- Cs3NaAu4 (Pm-3m): r²SCAN-L electron band mass 0.37 m₀